DFT results

rev-vdW-DF2 run on NH2 adsorbed on the clean Ag(111) surface, adsorbed without dissociation, 0.87/nm² finished: length of the shortest adsorbate-to-surface N-Ag bond = 2.22 Å